Calculated properties

According to r²SCAN, rhombohedral Ba4HfIr3O12 (space group R-3m, No. 166) has an electronic DOS at the Fermi energy of 0.32 per eV per atom.
According to r²SCAN, rhombohedral SrMgAg4Sn2 (space group R-3m, No. 166) has an electronic DOS at the Fermi energy of 0.25 per eV per atom.
At the r²SCAN level, tetragonal RhPd9Pt2 (space group P4/mmm, No. 123) shows an electronic DOS at the Fermi energy of 1.40 per eV per atom.
At the r²SCAN level, La2Ir2Ag (space group Immm) shows an electronic DOS at the Fermi energy of 0.61 per eV per atom.
According to r²SCAN, Y11Au4Al9 (space group Cmmm) has an electronic DOS at the Fermi energy of 0.53 per eV per atom.
At the r²SCAN level, tetragonal Sr2Ni4SbAs3 (space group P-4m2, No. 115) shows an electronic DOS at the Fermi energy of 0.61 per eV per atom.
According to r²SCAN, orthorhombic Pt2AgIn (space group Cmmm, No. 65) has an electronic DOS at the Fermi energy of 0.29 per eV per atom.
According to r²SCAN, rhombohedral Sr3Cu2Al7 (space group R-3m, No. 166) has an electronic DOS at the Fermi energy of 0.39 per eV per atom.